Formula; Theory; Energy of formation [eV per atom]
Cr2GeC MAX phase; rVV10; 0.0